Calculations on the bimolecular gas-phase exchange Al(CH₃)₂Cl + BBr₃ → Al(CH₃)BrCl + BBr₂CH₃ with ωB97X-D3(BJ) yield a newly formed Al–Br bond distance in product 1 of 2.24 Å, a Mayer's bond order for the new aluminum-bromine bond in the first-listed product of 1.20, a first product's Hirshfeld charge on aluminum of 0.53 e, a B-C bond length in the second product (bond formed by the reaction) of 1.55 Å, a second-product Mayer bond order for the newly created B–C bond of 1.23 and a q_Hirshfeld(B) in product 2 of 0.14 e.